Simulation summary

With r2SCAN, we obtain for ZrTi3N4 [C2/m] (remark: doubtful: it includes the strain energy of another functional's geometry) a formation enthalpy of -1.90 eV/atom.

Calculations on B1 silicon carbide with PBE yield a formation enthalpy of 0.47 eV/atom. In experiments on SiC (3C, F-43m), the formation enthalpy is -66.9 kJ/mol (300 K).

Calculations on In2B2P3As [Pmm2] with SCAN (remark: doubtful: it includes the strain energy of another functional's geometry) yield a formation enthalpy of 0.03 eV/atom.

Calculations on rock salt rubidium chloride [Fm-3m] with PBE+D3(BJ) yield a formation enthalpy of -2.11 eV/atom. In the lab, RbCl (Fm-3m) shows a formation enthalpy of -430.86 kJ/mol (298 K).

Calculations on Hf4In2BO [P-3m1] with PBEsol yield a formation enthalpy of -0.87 eV/atom.

Calculations on In2AlPAs2 [P3m1] with WC (remark: doubtful: it includes the strain energy of another functional's geometry) yield a formation enthalpy of -0.28 eV/atom.

With MS2, we obtain for In3AlN4 [P3m1] (remark: doubtful: it includes the strain energy of another functional's geometry) a formation enthalpy of -0.24 eV/atom.

Calculations on rhombohedral tungsten disulphide with PBE+D3(BJ) yield a formation enthalpy of -0.96 eV/atom. In experiments on WS2 (hexagonal, P63/mmc), the formation enthalpy is -259.4 kJ/mol, or -0.8962 eV/atom (298 K).

Calculations on PtPdCo2Ge4 [Pm] with r2SCAN (remark: doubtful: it includes the strain energy of another functional's geometry) yield a formation enthalpy of -0.25 eV/atom.

Calculations on ZnSnSSe [P4/mmm] with PET-MAD-S 1.6 (machine-learned potential) yield a formation enthalpy of -0.42 eV/atom.

Calculations on thallium phosphide [Pm-3m] with r2SCAN yield a formation enthalpy of 0.62 eV/atom.

Calculations on In2B2N3P [P3m1] with PET-OMat-S (machine-learned potential) yield a formation enthalpy of 0.03 eV/atom.

Calculations on LiMg14Ga [Amm2] with revPBE (remark: doubtful: it includes the strain energy of another functional's geometry) yield a formation enthalpy of -0.03 eV/atom.

Calculations on Sn5Ge7 [C2] with PBEsol yield a formation enthalpy of 0.11 eV/atom.

With PBEsol, we obtain for LaMn2Ge2 [I4/mmm] (spin-polarized, FM) a formation enthalpy of -0.47 eV/atom.

With PBE, we obtain for copper antimony ditelluride [R3m] a formation enthalpy of 0.08 eV/atom.

With PET-OMat-S (machine-learned potential), we obtain for CoRuSi2Ge2 [R-3m] a formation enthalpy of -0.18 eV/atom.

Calculations on SnZnS2 [Pm] with r2SCAN+rVV10 yield a formation enthalpy of -0.60 eV/atom.

With LAK, we obtain for Ta2NbCN2 [Pm] (remark: doubtful: it includes the strain energy of another functional's geometry) a formation enthalpy of -0.96 eV/atom.

With PBEsol, we obtain for Au2In2SeS3 [C2] a formation enthalpy of -0.31 eV/atom.

With PBEsol, we obtain for TaW2MoP4 [Cm] a formation enthalpy of -0.68 eV/atom.

Calculations on Na2CrGe3O9 [P1] with PBE+U yield a formation enthalpy of -2.08 eV/atom.

Calculations on Pb2HfTiO6 [Imm2] with rSCAN (remark: doubtful: it includes the strain energy of another functional's geometry) yield a formation enthalpy of -2.72 eV/atom.

Calculations on Ca6Mn3FeO12 [R32] with PBE+U yield a formation enthalpy of -2.71 eV/atom.

With MACE-MPA-0 (machine-learned potential), we obtain for Pb2GeS3 [P3m1] a formation enthalpy of -0.40 eV/atom.

Calculations on Sc2F3Br3 [R3] with vdW-DF-cx yield a formation enthalpy of -3.16 eV/atom.

With r2SCAN+D3(BJ), we obtain for Al6P5As [Cm] (remark: doubtful: it includes the strain energy of another functional's geometry) a formation enthalpy of -0.71 eV/atom.

With r2SCAN, we obtain for Ca3GeSe4 [Pmmm] a formation enthalpy of -1.74 eV/atom.

Calculations on TaMoC2 [P-6m2] with PBEsol yield a formation enthalpy of -0.20 eV/atom.

With PBE, we obtain for σ-Ta2Al [P4_2/mnm] a formation enthalpy of -0.25 eV/atom. In experiments on it, the formation enthalpy is -0.118 eV/atom (298 K, Knudsen effusion mass spectrometry).

With PET-MAD-S 1.6 (machine-learned potential), we obtain for VTaNbC3 [P-3m1] (P-3m1 chemical order, 0% hetero-pairs) a formation enthalpy of -0.65 eV/atom.

With SevenNet-l3i5 (machine-learned potential), we obtain for ScBN2 [P3m1] a formation enthalpy of -0.81 eV/atom.